{"compound": "Ru3CoRh2Al6", "space_group": "Cmmm, no. 65", "method": "GGA-PBEsol", "remark": "doubtful: it relaxed to a cell whose proportions differ from the given one's by over 8%", "near-Fermi-level density of states (DOS, window half-width ≈ 0.4 eV) [states/eV per atom]": 0.504}
{"compound": "Ta4WSe10", "system": "Sb_Ta (site 4 of 4) in a sheet, 1 in 8", "method": "r²SCAN", "substitution energy E_sub [eV]": 3.42}
{"compound": "(010) Pd5Te surface", "space_group": "C2/m, no. 12", "system": "11.9 Å film", "method": "HSEsol", "near-Fermi-level density of states (DOS, window half-width ≈ 0.2 eV) [states/eV per atom]": 0.432}
{"compound": "(110) MgHN surface", "space_group": "Ama2, no. 40", "system": "7.0 Å film", "method": "HISS", "IP [eV]": 5.70}
{"compound": "Hf2TlC", "space_group": "P63/mmc", "system": "(10-10) surface, 5.7 Å film", "method": "HSE", "theoretical bandgap [eV]": 0.00}
{"compound": "(100) PtSnSe surface", "space_group": "Pca21, no. 29", "system": "12.5 Å film", "method": "r²SCAN", "IP [eV]": 4.75}
{"compound": "A15 Nb3Pt", "system": "Pb_Nb, 4.17% Pb", "method": "r²SCAN", "near-Fermi-level density of states (DOS, window half-width ≈ 0.4 eV) [states/eV per atom]": 0.915}
{"compound": "Ba2Pt3Ga", "space_group": "Pmm2, no. 25", "system": "neutral V_Ba (next to 4 Ga and 8 Pt), 24-atom cell, from the pure elements", "method": "PET-OMat-S (machine-learned potential)", "defect formation energy [eV]": 2.94}
{"compound": "(100) Zr4NbN4 surface", "space_group": "I4/m, no. 87", "system": "10.6 Å film", "method": "r2SCAN+D3(BJ)+SOC", "theoretical bandgap [eV]": 0.00}
{"compound": "(100) WIr3 surface", "space_group": "Pmmn, no. 59", "system": "8.7 Å film", "method": "r2SCAN+SOC", "vacuum work function [eV]": 5.37}
{"compound": "Co2Pt5Ni3", "space_group": "C2/m", "system": "(100) surface, 4.1 Å film", "method": "EAM (force field)", "surface energy [J m⁻²]": 2.81}
{"compound": "Ti2Se3", "space_group": "R-3, no. 148", "system": "neutral V_Ti (site 2 of 3), 30-atom cell, Ti-rich", "method": "GGA-PBEsol", "defect formation energy [eV]": 2.84}